## FeRuHfGe (space group F-43m)
DFT-HSE06 results
calculated Eg: 1.28 eV

## RhIr3CaSr (space group R-3m)
SG4 results
electronic density of states near the Fermi level (within about 0.4 eV): 0.992 states/eV per atom

## Ti2Rh2Co2ZnAl (space group Fmm2)
DFT-PBEsol results
ΔHf: -0.63 eV/atom

## L10 NiFe (space group P4/mmm), +3% uniaxial strain along [100], other dimensions held
EAM (force field) results
remark: not the ground state
elastic strain energy: 13.24 meV per atom
tension-positive uniaxial stress: 12.46 GPa

## Ca2ScTaO6 (space group P4/mmm)
DFT-r2SCAN results
ΔHf: -3.36 eV/atom

## ordered GeSe0.5Te0.5, freestanding sheet
PET-OMAD-S (machine-learned potential) results
min. optical phonon freq. at Γ (imag. as negative): 63.80 1/cm

## GaAlHf6N2 (space group Amm2)
WC results
electronic density of states near the Fermi level (within about 0.2 eV): 0.477 states/eV per atom

## ZnMn2C (space group R-3m)
optB86b-vdW results
remark: doubtful: it includes the strain energy of another functional's geometry
ΔHf: -0.07 eV/atom

## SnVW2S8 (space group Imm2), under biaxial strain of -2.25% in the (010) plane, other dimensions fixed
r2SCAN+rVV10 results
net spin moment: 0.11 μB per atom

## Al2CaS4 (space group I422), +1.6% strain along the [100] axis, no transverse cell relaxation
DFT-r2SCAN results
hole eff. mass (directional harmonic avg.): 1.186 m0
elastic strain energy: 0.791 meV per atom
tension-positive uniaxial stress: 0.855 GPa

## Co4MoTa (space group P-3m1)
DFT-PBEsol results
atomic volume: 11.9 Å³/atom

## ZrVNi2Si4 (space group P4mm)
DFT-PBEsol results
atomic volume: 13.5 Å³/atom

## RhAgCu5Al (space group Pmm2)
DFT-r2SCAN results
atomic volume: 12.8 Å³/atom

## PbSiCl6 (space group Fm-3m)
DFT-HSE06 results
calculated minimum vertical band gap: 3.152 eV

## Ruddlesden–Popper Cd2K3F7 (space group I4/mmm)
PET-MAD-S 1.6 (machine-learned potential) results
bulk elastic modulus: 52 GPa

## Hf2ZnMgIr4 (space group I4/mmm)
PET-MAD-S 1.6 (machine-learned potential) results
Voigt–Reuss–Hill shear modulus: 71.46 GPa
Hill-averaged Young's modulus: 190.8 GPa
elastic stiffness constant C11: 296.3 GPa
elastic stiffness constant C12: 79.11 GPa
elastic stiffness constant C13: 190.0 GPa
elastic stiffness constant C33: 263.1 GPa